Computed values

Within SevenNet-0 (machine-learned potential), a C(i)⁰ center in rhombohedral Zr5CN4 [R-3m] (30-atom cell, from the pure elements) (remark: doubtful) is found to have a formation energy of 2.23 eV.

The (100) surface of CaMnSi [P4/nmm] (7.8 Å film) was studied in PBE, where its work function Φ equals 3.32 eV.

Within PBEsol, the (010) facet of orthorhombic NbWMo intermetallic [Fmm2] (9.0 Å film) is found to have a N(E) within ~0.2 eV of EF of 0.823 states/eV per atom.

the orthorhombic lanthanum nickel silicide LaNiSi2 (001) surface [Cmcm] (8.2 Å film) was studied in r²SCAN+rVV10, where its N(E) within ~0.2 eV of EF equals 0.551 states/eV per atom.